Calculations on the (101) surface of magnesium sulfide (P4₂/mnm) (film 10.5 angstroms in thickness) with DFT (LDA) yield a VBM depth below vacuum of 6.33 eV.